Simulation summary

Formula, Space group, Method, Volume per atom [Å³ per atom]
K4Fe3GaO8, Cc, PBE0, 15